Simulation summary

With GW (G0W0@r2SCAN), we obtain for Sr2CdH6 (space group Fm-3m, #225) a computed direct gap E_g,dir of 2.713 eV.
With GLLB-SC, we obtain for Mg3BN3 (space group P63/mmc) a computed direct gap E_g,dir of 3.459 eV.
Calculations on NaBiHf2O6 (space group Imm2, #44) with SCAN+rVV10 yield a computed direct gap E_g,dir of 3.590 eV.
Calculations on GeTiO4 (space group Cc) (-2% biaxial strain in the (100) plane) with GW (G0W0@r2SCAN) (remark: doubtful: the step to a band edge, which was taken from another method's bands, may not hold here) yield a computed direct gap E_g,dir of 7.076 eV.